When a surface Ru atom (bonded to 9 Ru, and to C of the adsorbate; level with the adsorbate-free surface's top heavy atom; one of 3 alike) beside the adsorbed product of the step GaMe3 → GaMe2* + Me* on pristine Ru(0001) (surface coverage 0.99 nm⁻²) is calculated with RPBE ΔSCF on r2SCAN+rVV10 geometries (remark: its lab check passed, but had no case like this; the product may have lower forms), the Ru 3d5/2 BE (vs. EF, one-point calibration to experiment) is 279.79 eV and the Ru 3d5/2 BE shift from the substrate signal is -0.20 eV.